First-principles data

According to r²SCAN, Rh$_4$GeSi$_3$ [Pm] has an intraband plasma frequency of 2.60 eV, a square root of the mean-square Fermi velocity of 3.41 ×10⁵ m/s, a ρ$_{0λ}$ product of 26.6 ×10⁻¹⁶ Ω m², a lowest Drude plasma frequency of 1.31 eV, an ω$_p$,max of 3.61 eV and a product of bulk resistivity and mean free path (ρ$_{0λ}$) along the optimal axis of 14.6 ×10⁻¹⁶ Ω m².

At the r²SCAN level, Sc$_6$RuP$_2$ [P-62m] shows an intraband plasma frequency of 1.88 eV, a square root of the mean-square Fermi velocity of 1.89 ×10⁵ m/s, a ρ$_{0λ}$ product of 29.4 ×10⁻¹⁶ Ω m², a lowest Drude plasma frequency of 1.64 eV, an ω$_p$,max of 2.28 eV and a product of bulk resistivity and mean free path (ρ$_{0λ}$) along the optimal axis of 21.6 ×10⁻¹⁶ Ω m².

At the r²SCAN level, CaNi$_4$GeP$_2$ [P4/mmm] shows an intraband plasma frequency of 4.35 eV, a square root of the mean-square Fermi velocity of 4.33 ×10⁵ m/s, a ρ$_{0λ}$ product of 11.5 ×10⁻¹⁶ Ω m², a lowest Drude plasma frequency of 3.33 eV, an ω$_p$,max of 4.79 eV and a product of bulk resistivity and mean free path (ρ$_{0λ}$) along the optimal axis of 9.62 ×10⁻¹⁶ Ω m².

According to r²SCAN, NaNiUSe3 [Cmcm] has an intraband plasma frequency of 1.39 eV, a square root of the mean-square Fermi velocity of 2.20 ×10⁵ m/s, a ρ$_{0λ}$ product of 59.2 ×10⁻¹⁶ Ω m², a lowest Drude plasma frequency of 0.36 eV, an ω$_p$,max of 2.20 eV and a product of bulk resistivity and mean free path (ρ$_{0λ}$) along the optimal axis of 24.3 ×10⁻¹⁶ Ω m².

According to r²SCAN, Ta$_6$Fe$_5$Co [Immm] has an intraband plasma frequency of 4.29 eV, a square root of the mean-square Fermi velocity of 4.08 ×10⁵ m/s, a ρ$_{0λ}$ product of 11.9 ×10⁻¹⁶ Ω m², a lowest Drude plasma frequency of 4.15 eV, an ω$_p$,max of 4.37 eV and a product of bulk resistivity and mean free path (ρ$_{0λ}$) along the optimal axis of 11.2 ×10⁻¹⁶ Ω m².

According to r²SCAN, La$_{12}$Rh$_6$In [Im-3] has an intraband plasma frequency of 2.26 eV, a square root of the mean-square Fermi velocity of 2.50 ×10⁵ m/s and a ρ$_{0λ}$ product of 25.7 ×10⁻¹⁶ Ω m².

At the r²SCAN level, Ti$_3$TaGa$_2$C$_2$ [P3m1] shows an intraband plasma frequency of 3.19 eV, a square root of the mean-square Fermi velocity of 3.70 ×10⁵ m/s, a ρ$_{0λ}$ product of 20.5 ×10⁻¹⁶ Ω m², a lowest Drude plasma frequency of 2.62 eV, an ω$_p$,max of 3.44 eV and a product of bulk resistivity and mean free path (ρ$_{0λ}$) along the optimal axis of 18.0 ×10⁻¹⁶ Ω m².

At the r²SCAN level, BaFe$_3$Ge$_2$ [P6$_3$/mmc] shows an intraband plasma frequency of 3.32 eV, a square root of the mean-square Fermi velocity of 3.56 ×10⁵ m/s, a ρ$_{0λ}$ product of 18.5 ×10⁻¹⁶ Ω m², a lowest Drude plasma frequency of 1.22 eV, an ω$_p$,max of 3.97 eV and a product of bulk resistivity and mean free path (ρ$_{0λ}$) along the optimal axis of 13.3 ×10⁻¹⁶ Ω m².

At the r2SCAN+rVV10 level, La$_5$IrS$_4$ [I4/m] shows an intraband plasma frequency of 2.33 eV, a square root of the mean-square Fermi velocity of 2.42 ×10⁵ m/s, a ρ$_{0λ}$ product of 23.7 ×10⁻¹⁶ Ω m², a lowest Drude plasma frequency of 2.11 eV, an ω$_p$,max of 2.72 eV and a product of bulk resistivity and mean free path (ρ$_{0λ}$) along the optimal axis of 17.4 ×10⁻¹⁶ Ω m².

At the r²SCAN level, Ca$_6$Au$_2$In [Immm] shows an intraband plasma frequency of 2.23 eV, a square root of the mean-square Fermi velocity of 3.11 ×10⁵ m/s, a ρ$_{0λ}$ product of 34.6 ×10⁻¹⁶ Ω m², a lowest Drude plasma frequency of 1.70 eV, an ω$_p$,max of 2.79 eV and a product of bulk resistivity and mean free path (ρ$_{0λ}$) along the optimal axis of 25.2 ×10⁻¹⁶ Ω m².

At the r²SCAN level, Rh$_4$Ir$_3$Zn [C2/m] shows an intraband plasma frequency of 3.96 eV, a square root of the mean-square Fermi velocity of 3.38 ×10⁵ m/s, a ρ$_{0λ}$ product of 11.5 ×10⁻¹⁶ Ω m², a lowest Drude plasma frequency of 3.75 eV, an ω$_p$,max of 4.06 eV and a product of bulk resistivity and mean free path (ρ$_{0λ}$) along the optimal axis of 10.6 ×10⁻¹⁶ Ω m².

According to r²SCAN, V$_2$AlC [R3m] has an intraband plasma frequency of 4.15 eV, a square root of the mean-square Fermi velocity of 3.52 ×10⁵ m/s, a ρ$_{0λ}$ product of 11.5 ×10⁻¹⁶ Ω m², a lowest Drude plasma frequency of 2.16 eV, an ω$_p$,max of 4.85 eV and a product of bulk resistivity and mean free path (ρ$_{0λ}$) along the optimal axis of 8.64 ×10⁻¹⁶ Ω m².

According to r²SCAN, LaRh$_2$P [Cmcm] has an intraband plasma frequency of 3.26 eV, a square root of the mean-square Fermi velocity of 4.00 ×10⁵ m/s, a ρ$_{0λ}$ product of 19.7 ×10⁻¹⁶ Ω m², a lowest Drude plasma frequency of 2.75 eV, an ω$_p$,max of 3.83 eV and a product of bulk resistivity and mean free path (ρ$_{0λ}$) along the optimal axis of 14.7 ×10⁻¹⁶ Ω m².

According to r²SCAN, Ca$_2$Pt$_6$Si$_3$ [P-62m] has an intraband plasma frequency of 3.38 eV, a square root of the mean-square Fermi velocity of 4.73 ×10⁵ m/s, a ρ$_{0λ}$ product of 21.6 ×10⁻¹⁶ Ω m², a lowest Drude plasma frequency of 2.87 eV, an ω$_p$,max of 4.22 eV and a product of bulk resistivity and mean free path (ρ$_{0λ}$) along the optimal axis of 14.4 ×10⁻¹⁶ Ω m².

According to r²SCAN, Pd$_2$PtCd [Cmmm] has an intraband plasma frequency of 5.97 eV, a square root of the mean-square Fermi velocity of 5.96 ×10⁵ m/s, a ρ$_{0λ}$ product of 8.87 ×10⁻¹⁶ Ω m², a lowest Drude plasma frequency of 5.01 eV, an ω$_p$,max of 6.97 eV and a product of bulk resistivity and mean free path (ρ$_{0λ}$) along the optimal axis of 6.46 ×10⁻¹⁶ Ω m².

According to r²SCAN, Cu$_5$Ge$_2$ [Cmcm] has an intraband plasma frequency of 7.24 eV, a square root of the mean-square Fermi velocity of 9.03 ×10⁵ m/s, a ρ$_{0λ}$ product of 8.73 ×10⁻¹⁶ Ω m², a lowest Drude plasma frequency of 5.92 eV, an ω$_p$,max of 7.98 eV and a product of bulk resistivity and mean free path (ρ$_{0λ}$) along the optimal axis of 7.29 ×10⁻¹⁶ Ω m².

At the r²SCAN level, La$_3$Cu$_4$Zn$_2$ [C2/m] shows an intraband plasma frequency of 4.33 eV, a square root of the mean-square Fermi velocity of 4.83 ×10⁵ m/s, a ρ$_{0λ}$ product of 13.9 ×10⁻¹⁶ Ω m², a lowest Drude plasma frequency of 3.68 eV, an ω$_p$,max of 4.71 eV and a product of bulk resistivity and mean free path (ρ$_{0λ}$) along the optimal axis of 12.0 ×10⁻¹⁶ Ω m².

At the r²SCAN level, Co$_3$Sb$_5$As [P2/m] shows an intraband plasma frequency of 2.85 eV, a square root of the mean-square Fermi velocity of 4.56 ×10⁵ m/s, a ρ$_{0λ}$ product of 28.1 ×10⁻¹⁶ Ω m², a lowest Drude plasma frequency of 1.68 eV, an ω$_p$,max of 4.28 eV and a product of bulk resistivity and mean free path (ρ$_{0λ}$) along the optimal axis of 12.4 ×10⁻¹⁶ Ω m².

At the r²SCAN level, Pd$_4$Au$_3$Zn$_2$ [C2/m] shows an intraband plasma frequency of 5.85 eV, a square root of the mean-square Fermi velocity of 8.73 ×10⁵ m/s, a ρ$_{0λ}$ product of 13.1 ×10⁻¹⁶ Ω m², a lowest Drude plasma frequency of 5.03 eV, an ω$_p$,max of 6.85 eV and a product of bulk resistivity and mean free path (ρ$_{0λ}$) along the optimal axis of 9.93 ×10⁻¹⁶ Ω m².

According to r²SCAN, Ta$_2$Nb$_2$Tc [I4/mmm] has an intraband plasma frequency of 6.69 eV, a square root of the mean-square Fermi velocity of 6.41 ×10⁵ m/s, a ρ$_{0λ}$ product of 7.39 ×10⁻¹⁶ Ω m², a lowest Drude plasma frequency of 5.35 eV, an ω$_p$,max of 7.27 eV and a product of bulk resistivity and mean free path (ρ$_{0λ}$) along the optimal axis of 6.20 ×10⁻¹⁶ Ω m².

According to r²SCAN, Nb6C3N [R3] has an intraband plasma frequency of 3.21 eV, a square root of the mean-square Fermi velocity of 2.94 ×10⁵ m/s, a ρ$_{0λ}$ product of 15.3 ×10⁻¹⁶ Ω m², a lowest Drude plasma frequency of 3.00 eV, an ω$_p$,max of 3.60 eV and a product of bulk resistivity and mean free path (ρ$_{0λ}$) along the optimal axis of 12.2 ×10⁻¹⁶ Ω m².

At the r²SCAN level, Hf$_4$RhAl [I422] shows an intraband plasma frequency of 2.95 eV, a square root of the mean-square Fermi velocity of 3.24 ×10⁵ m/s, a ρ$_{0λ}$ product of 19.4 ×10⁻¹⁶ Ω m², a lowest Drude plasma frequency of 1.65 eV, an ω$_p$,max of 4.55 eV and a product of bulk resistivity and mean free path (ρ$_{0λ}$) along the optimal axis of 8.49 ×10⁻¹⁶ Ω m².

At the r²SCAN level, V$_2$RhPd [P4/mmm] shows an intraband plasma frequency of 5.46 eV, a square root of the mean-square Fermi velocity of 4.41 ×10⁵ m/s, a ρ$_{0λ}$ product of 8.03 ×10⁻¹⁶ Ω m², a lowest Drude plasma frequency of 4.89 eV, an ω$_p$,max of 6.44 eV and a product of bulk resistivity and mean free path (ρ$_{0λ}$) along the optimal axis of 5.86 ×10⁻¹⁶ Ω m².

According to r²SCAN, Ta$_5$Nb$_4$Sn$_2$ [P-1] has an intraband plasma frequency of 2.99 eV, a square root of the mean-square Fermi velocity of 2.81 ×10⁵ m/s, a ρ$_{0λ}$ product of 17.0 ×10⁻¹⁶ Ω m², a lowest Drude plasma frequency of 2.38 eV, an ω$_p$,max of 3.31 eV and a product of bulk resistivity and mean free path (ρ$_{0λ}$) along the optimal axis of 14.2 ×10⁻¹⁶ Ω m².